ordered RbBr₀.₅Cl₀.₅ [R3̄m]; r²SCAN+rVV10; volume per atom 37.5 Å3/atom
Zr₃Co [Cmcm], non-spin-polarized; DFT-r2SCAN; bulk modulus K 101 GPa
Co8O(PO4)4Cl3 [P1]; DFT-HSE06; net magnetic moment μ 0.03 μB/atom
ScMoB4 [Cmmm]; DFT-r2SCAN; ΔEf -0.65 eV/atom
Ba₃SnS₅ [I4/mcm]; HSEsol; volume per atom 27.6 Å3/atom
SrZnOSe [R3m]; r²SCAN+rVV10; volume per atom 20.6 Å3/atom
ordered K₀.₅Na₀.₅Si₄ [P2/m]; r²SCAN+rVV10; bulk modulus K 33 GPa
MoC [P6₃/mmc]; DFT-r2SCAN; volume per atom 10.2 Å3/atom
Pb₂GaSbO₆ [Fm3̄m]; DFT-r2SCAN; net magnetic moment μ 0.00 μB/atom
LiRhBe₄ [F4̄3m]; DFT-PBE; bulk modulus K 125 GPa
SrPtGe [Pnma]; DFT-r2SCAN; ρ 9.12 g/cc; formation energy ΔEcp relative to the most competing phases 142 meV per atom; cohesive energy 4.64 eV/atom; density of states at the Fermi level 0.49 per eV per atom
CsCrCl₂F [Cc]; r²SCAN+U+rVV10; calculated energy band gap 1.91 eV